Computed values

[RPBE on rescaled r2SCAN geometries] RuO2 (P42/mnm), He trapped at a vacancy of Ru, He next to 6 O (remark: not checked against measurements; run without spin, though r2SCAN would give the crystal moments): ZPE-uncorrected E_bind(He_i–vacancy) with attraction taken as positive = 1.56 eV, He–vacancy binding energy (relative to interstitial He, positive for attraction, with r2SCAN ZPE correction) = 1.60 eV
[HSE06 hybrid DFT] silicon vacancy (V_Si) in the vicinity of the Si(001)-HfO2 interface, 8.5 Å into the Si from interface 2, the lower (001) face of Si against HfO2, at a site bonded to 4 Si, Fermi level at the VBM of Si, against Si (remark: one site in one model; not checked against measurements): E_form(q = 0) = 3.98 eV, E_form(q = -1) = 4.76 eV
[r2SCAN+rVV10] HfO2 in the tetragonal P42/nmc phase with 6.25% barium and 6.25% molybdenum substitution on the cation sublattice, 0 GPa, Hf28Ba2Mo2O64 quasirandom supercell, single configuration (remark: the tetragonal cell is distorted, and is tetragonal only on average): mean bond length at Mo sites = 1.814 angstrom
[ωB97X-D3(BJ)] ligand-exchange pathway from SiBr(CH3)3 + Al(CH3)3 to Si(CH3)4 + Al(CH3)2Br in the gas phase: ΔS of reaction at 1 bar and 298 K = -11.9 J/(mol K), zero-point energy difference (products minus reactants) = 4.1 kJ/mol
[rev-vdW-DF2] Ta(CH3)3Cl2(ads) → Ta(CH3)3Cl(ads) + Cl(ads) on Si-terminated TaSi2(10-12) at an Cl precoverage of 7.9 nm⁻², supercell area of 1.53 nm² (remark: this method missed its lab check on clean surfaces' barriers; the surface itself rearranges; the layer rearranges into a lower form than its reference; the layer has a lower arrangement that the search missed; counts from the reactant's rearranged layer; the top may be too high, as its layer is in a higher form than the reactant's; may include a further rebuilding of the surface; no saddle was found on the path): forward barrier on the proposed reaction coordinate, measured from the adsorbed reactant = 1.21 eV
[RPBE + harmonic transition-state theory on rescaled rev-vdW-DF2 geometries and vibrations] F diffusion toward the bulk at the Ir(111) surface, the most weakly bound atom of an adsorbed layer of 5.2 F atoms/nm² (3 per cell), with the others left on the surface, from its most stable site on the surface to that 2.15 to 4.3 Å deep (remark: not checked against measurements; metastable, as a structure with another adatom moved lies lower; rough, as the saddle is mainly a motion of other atoms; the saddle leads to a state with a displaced host atom; the saddle leads to a state with another adatom moved): log₁₀[k(200 °C)/s⁻¹] = -58.3, log₁₀[k(300 °C)/s⁻¹] = -46.0, log₁₀[k(400 °C)/s⁻¹] = -37.4
[GGA-PBEsol] nickel disilicide (Fm-3m, #225), random distribution of Al on the Si sublattice, Si-site fraction 18%, overall site fraction 12.1/100: mass density = 4.82 g/cm3, ΔV/V0 vs. the defect-free crystal with equal site count (uncertainty ≥ 0.5 percentage points) = 0.6 %
[ωB97M-V/C-PCM//B3LYP-D4] Si–Si bond scission by NH2O⁻ in water for the silicon model cluster SiH2F–SiH3, microsolvated by 3 extra waters, 1 mol/L etchant, associative route (remark: this method missed its lab check): ΔG of the reactant complex vs. separated reactants (25 °C) = 24.0 kJ/mol, ΔG for forming the first intermediate, an adduct, from the separate reactants at 25 °C = -35.5 kJ/mol, Gibbs energy at 25 °C of the second transition state, where the silicon–oxygen bond forms, referenced to infinitely separated reactants = 10.3 kJ/mol, Gibbs energy ΔG of the 2nd intermediate (addition complex) relative to the infinitely separated reactants at 25 °C = -9.0 kJ/mol, Gibbs free energy of the Si–Si-cleavage TS3 relative to the free reactants at 25 °C = 3.6 kJ/mol, relative Gibbs energy of IM3 at 25 °C (bond broken, new group bound to the center, separated reactants = 0) = -42.6 kJ/mol
[r2SCAN meta-GGA] amorphous oxide with a metal composition of In:Ga:Zn = 4:1:1, In atom (bonded to 5 O; 3.93 Å from the defect) at an O vacancy with one H 4.0 Å away (charge -1; as H on metal; the missing O was bonded to 4 In; the metals nearest to the vacant site are In at 1.7 Å, In at 1.9 Å, In at 2.0 Å, Zn at 3.7 Å and Ga at 3.8 Å) (remark: such values missed their lab check, which had only other elements; a learned potential made the glass; metals trap two of the electrons, and in HSE06 such forms are almost never as stable as charge +1): ¹¹⁵In quadrupolar coupling constant C_Q = 256 MHz, electric-field-gradient (EFG) asymmetry η = 0.83
[RPBE] isolated H adatom on the bare NiAl(110) surface (remark: the same calculation in r2SCAN+rVV10 missed its lab check on barriers): hopping diffusion barrier E_hop along the lowest-barrier direction = 0.200 eV, adatom migration barrier for hopping in the second most favorable direction = 0.673 eV
[TASK] V_N–F complex near the Si(001)/Si3N4 interface, z = 2.1 Å into amorphous Si3N4, with z = 0 at interface 1 (remark: one site in one model; shallow levels aren't counted; includes a wider rearrangement of the stack; the defect moves or rebonds away from this site): single stable charge state over the full range of EF in the Si gap = 0.00 e
[harmonic transition-state theory on rev-vdW-DF2] the reaction Al(CH3)* → Al* + CH3* on Al-terminated Al3Ti(110) precovered with 10.7 C per nm², 1.4 nm² cell (remark: this method missed its lab check on clean surfaces' barriers; the surface itself rearranges; the layer has a lower arrangement that the search missed; the saddle has no imaginary mode on a rigid slab; may include a further rebuilding of the surface): log10(kf/s⁻¹) at 200 °C = 5.2, log10(kf/s⁻¹) at 300 °C = 6.4, log10(kf/s⁻¹) at 400 °C = 7.2
[PBEsol + non-self-consistent spin-orbit coupling on rescaled r2SCAN geometries] platinum dialuminide (Fm-3m, #225), isolated 1.46 nm thick (110) slab, 7-layer slab at 300 K, current in the [1-10] direction (remark: not checked against measurements): G_ball/W = 11.5 G₀/nm, ballistic conductance normalised to cross-sectional area = 0.609 ×10¹⁵ S/m², per-area ballistic conductance ratio (G/A)/(G/A)_bulk = 0.711, σ/σ_bulk (same constant τ) = 0.487
[optB88-vdW//rev-vdW-DF2] the reaction Ru(cymene)(tmm)* → Ru(cyclo[C(CH(CH3)2)CHCHC(CH2)CHCH])(tmm)* + H* on Ru(0001) precovered with 1.9 tmm per nm², 1.59 nm² cell, cymene: p-cymene, tmm: trimethylenemethane (remark: the same calculation in rev-vdW-DF2 missed its lab check on clean surfaces' barriers; the barrier may be too high, as the path starts above the reactants' lowest state; any barrier to entering the layer is left out): transition-state energy referenced to the vapor-phase reactant = -0.17 eV
[r2SCAN-D4/SMD//B3LYP-D4] the aqueous cleavage of the Ti-N bond of TiF3-NH2 (a cluster model of the oxidised surface of a nitride of Ti) by acid hydrolysis with H3O⁺, 3 further explicit waters, etchant at 1 mol/L, hydrolysis (remark: this method missed its lab check; the metal has fewer neighbors than in many solids, so may react far more easily than its film; the metal may hold too few waters; ωB97M-V's barriers on metals are below measured ones): ΔG‡ at 25 °C (maximum rise in G from the reactants or any prior minimum) = 64.3 kJ/mol, log₁₀(k_TST/s⁻¹) per bond (25 °C, [etchant] = 1 M) = 1.5
[r2SCAN meta-GGA] polar Pca2₁ phase of HfO2 doped with C on 3.12% of anion sites and compensated by vacancies on 3.12% of O sites, no applied stress, Hf32C2O60 model cell, single-domain crystal, axis convention: 1 the longest axis, 3 parallel to P on the fluorite-referenced branch (remark: not checked against measurements): piezoelectric coefficient e33 = -1.13 C/m2, piezoelectric coefficient e31 = -1.56 C/m2, piezoelectric coefficient e32 = -1.12 C/m2, piezoelectric coefficient e15 = -0.09 C/m2, piezoelectric coefficient e24 = 0.70 C/m2